DFT results

Q: What does TASK give for an S vacancy with added NH near the interface of amorphous HfO2 on single-layer WS2 (interface 1, 1.5 Å deep in the monolayer WS2) (remark: one site in one model; the passivant doesn't stay bonded at the defect; includes a wider rearrangement of the stack; the same calculation in HSE06 missed its lab check)?
A: The transition level above valence band of monolayer WS2 (+1/0) is 0.36 eV.